First-principles data

At the DD-PBE0 on HSE06 geometries level, Zn on Si's site next to interstitial Fe in diamond cubic Si (space group Fd-3m) (charge 0, spin 2, about Cs symmetry, nucleus: Si with 4 Si at 2.36 to 2.40 Å and 1 Fe at 2.91 Å, 2.91 Å from the atom with the most spin, mean of 2 alike) (remark: the isotropic part lacks core polarization) shows an A<sub>iso</sub>(²⁹Si) of -6.42 MHz and an axial component b of the ²⁹Si hyperfine tensor (A∥ = a + 2b) of -0.51 MHz.